Within transition-state theory on r2SCAN+rVV10, the etch step (*Si)2(*SiH)Si(NH2) + HF(g) + H2O(g) → (*Si)(*SiH)SiF(NH2) + *SiH + H2O(g) (HF breaking the Si-Si back bond, with H2O as the proton's relay) on (100) face of silicon in the 2×1 reconstruction, with each dimer passivated by one NH₂ and one H and NH₂ confined to one side of the row (1.18 nm² slab model) (remark: this method missed its lab check on barriers) is found to have a common logarithm of the rate coefficient in s⁻¹ for crossing the barrier from the adsorbed state at 25 °C of -17.7, a common logarithm of the rate coefficient in s⁻¹ for crossing the barrier from the adsorbed state at 250 °C of -4.9 and a common logarithm of the rate coefficient in s⁻¹ for crossing the barrier from the adsorbed state at 600 °C of 1.9. Within transition-state theory on RPBE//r2SCAN+rVV10, the reaction SiH2Cl* → SiH2* + Cl* (decomposition of an adsorbed fragment; the group's Cl moves to a surface Si atom that is three or more bonds from its site, and its Si atom bonds to a surface Si atom that is two bonds from its site) at the two atoms of one dimer (Si-SiH2Cl and Si-Cl) on otherwise clean Si(001)-2×1 with one P atom replacing the atom at the nearest equivalent top site not bonded to the site (lateral cell area of 2.36 nm²) (remark: r2SCAN+rVV10 missed its lab check on barriers; a state with two lone dangling bonds may have a lower, spin-polarized form) is found to have a log10 of the rate constant in s⁻¹ from the start of the path at 400 °C of 6.7, a log10 of the rate constant in s⁻¹ from the start of the path at 600 °C of 7.9, a log10 of the rate constant in s⁻¹ from the start of the path at 800 °C of 8.6 and a log10 of the rate constant in s⁻¹ from the start of the path at 1000 °C of 9.2. The reaction O-MoCl4* + AlHMe2 → O-MoHCl3* + AlMe2Cl (ligand swap with a co-reactant; following O-H* + MoCl5 → O-MoCl4* + HCl; the grafted Mo is bonded to one O of the surface) on alpha-cristobalite SiO₂ (101) surface, single silanol coverage 4.9 /nm² (lateral cell area of 1.63 nm²) was studied in transition-state theory on r2SCAN+rVV10 (remark: not checked against measurements; a lower path may exist; the products lie above the transition state), where its log10 of the rate coefficient in s⁻¹ for crossing the barrier out of the adsorbed state at 100 °C equals 11.1, its log10 of the rate coefficient in s⁻¹ for crossing the barrier out of the adsorbed state at 200 °C equals 11.4, its log10 of the rate coefficient in s⁻¹ for crossing the barrier out of the adsorbed state at 300 °C equals 11.6 and its log10 of the rate coefficient in s⁻¹ for crossing the barrier out of the adsorbed state at 400 °C equals 11.7. The etch step (*Ge)GeCl3 → *GeCl + GeCl2(g) (GeCl2 leaving; once the site has reacted with 2 Cl2) on Si₀.₅Ge₀.₅(100)-(2×1) with its dimer atoms each bearing one Cl (Ge centre initially coordinated by Cl at 2.17, 2.17 and 2.18 Å and by Ge at 2.57 Å, 1.22 nm² supercell) was studied in transition-state theory on r2SCAN+rVV10 (remark: this method missed its lab check on barriers; a lower path may exist; includes the strain of a crowded layer; one random arrangement of the alloy), where its base-10 logarithm of the rate constant over the barrier, in s⁻¹, at 25 °C equals 5.5, its base-10 logarithm of the rate constant over the barrier, in s⁻¹, at 250 °C equals 8.8 and its base-10 logarithm of the rate constant over the barrier, in s⁻¹, at 600 °C equals 10.6. Within transition-state theory on RPBE//r2SCAN+rVV10, the reaction OH* → O* + H* (decomposition of an adsorbed fragment; the group's H moves to a surface N atom that is three or more bonds from its site, and its O atom bonds to a surface Al atom that is two bonds from its site) at two bonded surface atoms (Al-OH and N-H) on otherwise clean AlN(11-20) (lateral cell size 1.07 nm²) (remark: r2SCAN+rVV10 missed its lab check on barriers) is found to have a log10 of the first-order rate constant for barrier crossing in 1/s at 1100 °C of 7.5, a log10 of the first-order rate constant for barrier crossing in 1/s at 1350 °C of 8.2 and a log10 of the first-order rate constant for barrier crossing in 1/s at 1600 °C of 8.8. Within transition-state theory on r2SCAN+rVV10, the ligand transfer F* + Si(CH3)4 → CH3* + SiF(CH3)3, which hands CH3 to a top Sc atom (originally bonded to 5 F) on fivefold site of ScF₃(100) (A = 1.62 nm² per surface cell) (remark: this method missed its lab check on barriers; the products lie above the transition state) is found to have a log10 of the unimolecular rate constant in s⁻¹ at 150 °C, adsorbed state to transition state of -8.8, a log10 of the unimolecular rate constant in s⁻¹ at 250 °C, adsorbed state to transition state of -4.8 and a log10 of the unimolecular rate constant in s⁻¹ at 350 °C, adsorbed state to transition state of -2.0. Within transition-state theory on rev-vdW-DF2//r2SCAN+rVV10, the reaction O-H* + Hf(NEtMe)4 → O-Hf(NEtMe)3* + HNEtMe (first ligand exchange) on OH-terminated α-Al₂O₃(0001) with a bridging-OH coverage of 15.3 per nm² (lateral cell area of 1.37 nm²) (remark: r2SCAN+rVV10 missed its lab check on barriers) is found to have a log10 of the rate coefficient in s⁻¹ for crossing the barrier out of the adsorbed state at 100 °C of 7.7, a log10 of the rate coefficient in s⁻¹ for crossing the barrier out of the adsorbed state at 200 °C of 8.8, a log10 of the rate coefficient in s⁻¹ for crossing the barrier out of the adsorbed state at 300 °C of 9.5 and a log10 of the rate coefficient in s⁻¹ for crossing the barrier out of the adsorbed state at 400 °C of 9.9. The reaction H* + H* → H2(g) (recombinative desorption) at the two atoms of one dimer (Ge-H and Sn-H) on otherwise clean Ge(001)-(2×1) surface (lateral cell area of 2.56 nm²) was studied in transition-state theory on HSE06-D3(BJ)//r2SCAN+rVV10 (remark: r2SCAN+rVV10 missed its lab check on barriers; the surface rearranged as it relaxed), where its log k (base 10, s⁻¹), 300 °C equals 0.2, its log k (base 10, s⁻¹), 400 °C equals 2.2 and its log k (base 10, s⁻¹), 500 °C equals 3.6.